| Compound | Space group | Case | Functional | Remark | Electron affinity χ [eV] |
|---|---|---|---|---|---|
| ordered BiSbSe<sub>1.5</sub>Te<sub>1.5</sub> | Pm, no. 6 | two-dimensional (2D) nanosheet, number of layers: 1 | r²SCAN+rVV10 | doubtful | 4.7 |